Calculated properties

Within r2SCAN meta-GGA, NiSi₄Zr (space group No. 166) (fixed TiNiSi₄ cell) is found to have a density of electronic states g(E) within roughly 0.2 eV on either side of the Fermi level of 0.237 states/eV per atom. InGaSe2Te (space group R3m) was studied in DFT (PBEsol), where its density of electronic states g(E) within roughly 0.2 eV on either side of the Fermi level equals 0.272 states/eV per atom. Ge₄Si₂Ta₃ (space group No. 21) (ε_[001] = -1%, uniaxial) was studied in r2SCAN meta-GGA, where its density of electronic states g(E) within roughly 0.2 eV on either side of the Fermi level equals 0.340 states/eV per atom, its strain energy per atom equals 2.192 meV per atom and its tension-positive uniaxial stress equals -4.433 GPa. Within DFT-LDA, AgAu₂Co (space group No. 25) (under biaxial strain of +0.5% in the (001) plane) is found to have a density of electronic states g(E) within roughly 0.2 eV on either side of the Fermi level of 1.169 states/eV per atom, a mean Fermi velocity ⟨vF⟩ of 2.543 10⁵ m/s, a spin polarisation in the vicinity of the Fermi level of -72.81 % and a largest local magnetic moment (spin contribution) of 1.766 Bohr magnetons.